Calculated properties

Calculations on Mo2NbSi2 (P4/mbm) with r2SCAN+SOC yield a ΔEf of -0.4 eV atom⁻¹. Calculations on Ti3NbSi2 (Cmmm) with SevenNet-l3i5 (machine-learned potential) yield a shear modulus (VRH average) of 37.49 GPa, an E_VRH of 103.1 GPa, a Poisson's ratio from the Hill-averaged bulk and shear moduli of 0.375, a polycrystalline longitudinal sound velocity of 6.013 km s⁻¹, a transverse acoustic velocity vT in polycrystalline form of 2.689 km s⁻¹ and a Debye temperature ΘD from the average sound velocity of 361.3 K. Calculations on BaAg2SiSe2S2 (Fmm2) with r2SCAN yield an average volume per atom of 25 A^3/atom. Calculations on Ca3Ta2O8 (C2/m) (on the lattice of Ca3V2O8) with TASK yield a computed direct band gap of 6.395 eV. Calculations on BaGeS2 (Pm) with r2SCAN yield a conduction-band effective mass of 0.65 m_0. Calculations on HfAg2 (P4/nmm) with rev-vdW-DF2 yield an average volume per atom of 19 A^3/atom. With r2SCAN, we obtain for ordered ZrSe0.25S0.75 (I4mm) (remark: doubtful) a formation energy referenced to the P4/nmm phases of ZrS and ZrSe of 16.62 meV per atom. Calculations on PdPtNi2Te8 (C2/m) with HSE06+D3(BJ) yield an average volume per atom of 22 A^3/atom. With r2SCAN+D3(BJ), we obtain for Cs2AuBi (Cmcm) (remark: doubtful) an ε∞ (isotropic average) of 7.200 and a direction-averaged n(0) of 2.683. Calculations on BaHBrCl (Pm) with r2SCAN (remark: doubtful) yield a hole effective mass mh* harmonically averaged over directions of 1.136 m_0. Calculations on LuYTa2O8 (P2) with PBEsol yield an average volume per atom of 12 A^3/atom. With SOGGA, we obtain for CsSrH2F (P4/mmm) (remark: doubtful) a hole effective mass mh* harmonically averaged over directions of 0.640 m_0. Calculations on LiY2AuO2Te2 (P-4m2) (+2.4% uniaxial strain along [100], other dimensions held) with HISS yield a computed VBM–CBM gap of 1.6 eV. Calculations on K2Li2SnTe4 (Fmm2) (+1.2% biaxial strain in the (001) plane) with LDA yield a computed VBM–CBM gap of 1.0 eV. With HSE06+D3(BJ), we obtain for Sb4Se3 (Pnma) (at 2 GPa) a computed VBM–CBM gap of 1.3 eV. Calculations on HfV2S4Se2 (P-3m1) (on the lattice of TiV2S4Se2) with r2SCAN+rVV10 yield a magnetic moment of 0.2 Bohr magnetons per atom. Calculations on Ta2P3 (P-6m2) with mBEEF yield an average volume per atom of 17 A^3/atom. Calculations on YMoO3 (Pnma) (+2.4% uniaxial strain along [001]) with PBEsol+DMFT (remark: not the ground state) yield a max. long-lived d moment (PM state) of 2.646 μ_B and a largest instantaneous d-shell magnetic moment of 2.843 μ_B. Calculations on SrMgZnGa2 (I-4m2) (at 3 GPa) with HISS yield a DOS within ~0.2 eV of EF of 0.359 states/eV per atom. With N12-SX, we obtain for NaRa2O6Br (Fm-3m) a lowest Γ-point phonon frequency excluding acoustic modes (imaginary reported as negative) of 91.44 cm-1. Calculations on MgLa2Al (P4/mmm) with PBEsol yield an in-plane ρλ product of 16.44 10⁻¹⁶ Ω m² and a ρλ figure of merit for c-axis transport of 15.79 10⁻¹⁶ Ω m². With r2SCANh+SOC, we obtain for MgZnIn4O8 (F-43m) (-2.25% uniaxial strain along [111]) a computed direct band gap of 3.086 eV. Calculations on Na2MoOBr5 (I4mm) with PBEsol+SOC (remark: not the ground state) yield a maximum spin magnetic moment on a single atom of 0.834 μ_B and a largest magnitude of the atomic orbital moment μL of 0.015 μ_B. With r2SCAN+rVV10, we obtain for CuGePS (R3m) (+3.38% shear strain between [1-100] and [11-20]) a DOS within ~0.2 eV of EF of 0.056 states/eV per atom. With MACE-MPA-0+D3(BJ) (machine-learned potential), we obtain for Rb2CdZn2O4 (C2/m) a K0 of 52 GPa. With r2SCAN, we obtain for KLiZnTe2 (Cm) an average volume per atom of 29 A^3/atom. With r2SCAN, we obtain for IrCuGa4 (P4/mmm) a DOS within ~0.2 eV of EF of 0.438 states/eV per atom, a Drude plasma energy ħω_p averaged over directions of 7.238 eV, a basal-plane Drude plasma energy ħω_p of 7.436 eV, a Drude plasma energy ħω_p along the c axis of 6.825 eV, a direction-averaged ρλ of 8.865 10⁻¹⁶ Ω m² and an in-plane ρλ product of 8.521 10⁻¹⁶ Ω m². Calculations on Ba2Sb (I4/mmm) with r2SCAN yield an average volume per atom of 43 A^3/atom. With r2SCAN, we obtain for Zr2AuGa (Pmmm) a ΔEf of -0.6 eV atom⁻¹. Calculations on In2Al3P5 (Imm2) with HSE06 yield a computed VBM–CBM gap of 2.3 eV. With r2SCAN+D3(BJ)-ATM, we obtain for Sn3GeO8 (P-4m2) (at 10 GPa) a lowest Γ-point phonon frequency excluding acoustic modes (imaginary reported as negative) of 44.47 cm-1, an ε∞ (isotropic average) of 3.638, a direction-averaged n(0) of 1.907 and a birefringence (ne − no) of 0.019. With HSE06, we obtain for CaZnOSe (P6_3mc) a ΔEf of -1.9 eV atom⁻¹.